Formula & Symmetry & Case & Functional & Remark & Result \\
\hline
elemental silicon & Fd$\bar{3}$m & Au substituting for Si at the Lomer dislocation, Burgers vector 1/2⟨110⟩, line along ⟨110⟩, glide plane (001), core structure: 5/7 ring, one defect per 15.4 Å of line & HSE06 on r2SCAN geometries & not checked against measurements; the crystal between the cell's cores is strongly sheared & bulk defect level (0/-1) above E$_v$ 0.67 eV \\
gallium monoarsenide & F$\bar{4}$3m & Fe_Ga at the As core of the 30° Shockley partial dislocation, Burgers vector 1/6⟨112⟩, line along ⟨110⟩, glide plane (111), core structure: glide set, with its core atoms paired along the line, one defect per 16.0 Å of line & DFT-r2SCAN & not checked against measurements & bulk defect level (0/-1) above E$_v$ 0.48 eV \\
SiC & P63mc & Si vacancy at the C core of the basal 30° Shockley partial, 4H polytype, Burgers vector 1/3⟨1-100⟩, line along ⟨11-20⟩, glide plane (0001), core structure: glide set, with its core atoms paired along the line, one defect per 12.3 Å of line & HSE06 on r2SCAN geometries & not checked against measurements; a neighbour fills the vacancy at the core or in the bulk & bulk defect level (-1/-2) above E$_v$ 2.41 eV; bulk defect level (-2/-3) above E$_v$ 2.68 eV \\
aluminium nitride & P6$_3$mc & aluminum vacancy at the mixed (a+c) threading dislocation, 1/3⟨11-23⟩(1$\bar{1}$00) slip system, dislocation line along [0001], lowest-energy core configuration found, 1 defect per 10.0 Å of dislocation length & DFT-r2SCAN & not checked against measurements & bulk defect level (-2/-3) above E$_v$ 2.48 eV \\
Ge & Fd-3m & Ge vacancy at the 90° Shockley partial, Burgers vector 1/6⟨112⟩, line along ⟨110⟩, glide plane (111), core structure: glide set, with the double-period reconstruction, one defect per 16.1 Å of line & HSE06 on r2SCAN geometries & not checked against measurements; an electronic state is unsure & bulk defect level (-2/-3) above E$_v$ 0.56 eV \\
gallium mononitride & P6$_3$mc & substitutional Ti on the Ga site at a pure-edge threading dislocation (b = a), Burgers vector 1/3⟨11-20⟩, line along [0001], glide plane (1-100), core structure: 5/7 ring, one defect per 10.4 Å of line & DFT-r2SCAN & not checked against measurements & charge transition level ε(0/-1) at the dislocation core, relative to the bulk VBM 1.78 eV \\